Computed values

HSE06 gives a (10-2) slab of C16H10AgClN2O4 (space group Pc, no. 7) (2 O termination above AgHCl, from the bulk band edges) an IP of 7.5 eV.
r2SCAN predicts that a (010) slab of LiB6C (space group Amm2, no. 38) (Li termination above 2 B, from the bulk band edges) has an IP of 5.1 eV.
r2SCAN gives the (001) surface of Ag3SbS4 (space group I-42m) (ending in half a plane of Ag over 2 S) a Δz of surface Ag (positive away from the slab center) of -1.20 Å.
r²SCAN+rVV10 with HSE06 band edges predicts that an antimony-on-gallium antisite in ordered GaSb0.75As0.25 (space group I-42m, no. 121) has a (+/2+) charge transition level above the VBM of 0.28 eV, a (+/2+) charge transition level below the CBM of 0.59 eV, a (0/+) charge transition level above the VBM of 0.63 eV and a donor ionization energy (0/+) of 0.24 eV.
r2SCAN predicts that the (100) surface of CaTiF6 (space group Fm-3m) (ending in F over CaTiF4, from the bulk band edges) has an E_vac − E_CBM of 4.5 eV.
r²SCAN+rVV10 gives a neutral vacancy on the tellurium sublattice in pyrite-type MnTe2 (in the tellurium-rich limit) a defect formation energy of 1.4 eV.
r2SCAN gives a (100) slab of IrSbP (space group P21/c, no. 14) (Sb termination above Ir) a Δz of surface Sb (positive away from the slab center) of 0.03 Å.
HSE06 gives an interstitial hydrogen atom in ordered Ga0.5Al0.5Sb (space group I-42d, no. 122) a (-/+) charge transition level above the VBM of 0.55 eV and a (-/+) charge transition level below the CBM of 0.86 eV.